r²SCAN with a full core hole gives an O atom (neighbours In at 2.03 Å (which has 5 O), In at 2.08 Å (3 O), In at 2.09 Å (5 O); 2.55 Å from the defect) at an O vacancy (charge 0; the missing O was bonded to 3 In; nearest metals In at 1.5 Å, In at 2.2 Å, In at 2.6 Å, In at 3.5 Å and Zn at 3.5 Å) in In-Ga-Zn oxide (amorphous, 5:1:6 metal atomic ratio) (1 eV broadening, energy scale calibrated to ZnO's measured peak) (remark: such values missed their lab check; a learned potential made the glass; includes a lasting rearrangement of the glass) an O K-edge absorption onset at a cross section of 0.25 Mb of 530.94 eV, an O K-edge XAS centroid (528–548 eV) of 538.68 eV, a 1st peak energy in O K-XANES (of 4 peaks) of 533.6 eV, a position of the 2nd of 4 oxygen K-edge absorption peaks of 537.8 eV, an energy position of peak 3 of 4 in the O K-edge absorption spectrum of 540.9 eV and an oxygen K-edge absorption peak energy (4th of 4 peaks) of 543.5 eV. ωB97X-D3(BJ) predicts that gaseous V(NtBu)Cl3 (name: (tert-butylimido)trichlorovanadium) has a net atomic charge of vanadium in the Hirshfeld scheme of 0.37 e, a Hirshfeld partial charge of the tert-butylimido (NtBu) ligand of 0.06 e and a Hirshfeld charge on each Cl atom of -0.14 e.